First-principles data

According to scalar-relativistic LDA, an isolated system of one neutral hydrogen atom and one neutral boron atom (lowest-energy spin-unrestricted solution found) (remark: unlike r2SCAN's) has a number of excess majority-spin electrons at a distance of 0.2 Å of 0.00.

At the scalar-relativistic r²SCAN level, an isolated pair of neutral Cl and Ga atoms (lowest electronic state found, spin-unrestricted) shows a number of excess majority-spin electrons at a distance of 0.5 Å of 2, a number of excess majority-spin electrons at a distance of 0.6 Å of 2, a number of excess majority-spin electrons at a distance of 0.7 Å of 0.00, a number of excess majority-spin electrons at a distance of 0.8 Å of 0.00, a number of excess majority-spin electrons at a distance of 0.9 Å of 0.00 and a number of excess majority-spin electrons at a distance of 1 Å of 0.00.

According to scalar-relativistic r²SCAN, an isolated system of one neutral argon atom and one neutral scandium atom (lowest-energy spin-unrestricted solution found) has a number of excess majority-spin electrons at a distance of 2 Å of 1.

According to scalar-relativistic Hartree-Fock, an isolated system of one neutral hydrogen atom and one neutral calcium atom (lowest-energy spin-unrestricted solution found) (remark: unlike r2SCAN's) has a number of excess majority-spin electrons at a distance of 0.125 Å of 1.